Calculated properties

crystal; symmetry; system; method; result
cubic ZrHf3CN3; Pm-3m, cubic; O-for-N substitution (O_N), 1 in 12; PBEsol; DOS within ~0.4 eV of EF 0.274 states/eV per atom
ScTaRuIr; F-43m; Zr substituting for Ta, 1 in 8; r2SCAN; DOS within ~0.4 eV of EF 0.774 states/eV per atom
B2 RhSm; -; -; PBEsol; "DOS within ~0.4 eV of EF 4.310 states/eV per atom; spin polarization P close to the Fermi level 87.93 %; maximum local spin moment 5.433 μB"
Mn2IrCo2NiGa2; P-4m2; Fe substituting for Co (site 1 of 2), 1 in 8; r2SCAN; "DOS within ~0.4 eV of EF 0.450 states/eV per atom; spin polarization P close to the Fermi level 33.57 %; net spin magnetic moment per cell 36.55 μB; maximum local spin moment 3.427 μB"
trigonal Fe2TiSr3O9; P-3m1, trigonal; -; optB88-vdW; "DOS within ~0.4 eV of EF 0.263 states/eV per atom; spin polarization P close to the Fermi level -16.37 %; maximum local spin moment 2.747 μB"
trigonal AlCo8Nb3; P3m1, trigonal; neutral Nb vacancy (V_Nb) (next to 12 Co and 4 Nb), 36-atom cell; PBEsol; "DOS within ~0.4 eV of EF 1.321 states/eV per atom; spin polarization P close to the Fermi level -12.93 %; net spin magnetic moment per cell 11.37 μB; maximum local spin moment 0.742 μB"
A15 RhCr3; -; Y-for-Rh substitution (Y_Rh), 12.5% Y; HSE06; DOS within ~0.4 eV of EF 0.859 states/eV per atom
monoclinic RhIr3Si4; Pm, monoclinic; In-for-Si substitution (In_Si) (site 3 of 4), 1 in 16; LDA; DOS within ~0.4 eV of EF 0.385 states/eV per atom
1T-SiTe2; P-3m1, trigonal; C-for-Si substitution (C_Si), 1 in 9; MS-B86bl; DOS within ~0.4 eV of EF 0.426 states/eV per atom
monoclinic In2Sc3Te6; C2/m, monoclinic; -; r2SCAN; DOS within ~0.4 eV of EF 0.253 states/eV per atom
tetragonal InAu2Hf2; P4_2/mnm, tetragonal; -; HSE06; DOS within ~0.4 eV of EF 0.409 states/eV per atom
tetragonal GaCo2Zr5; I4/mcm, tetragonal; Li-for-Ga substitution (Li_Ga), 1 in 4; HSE06; DOS within ~0.4 eV of EF 0.717 states/eV per atom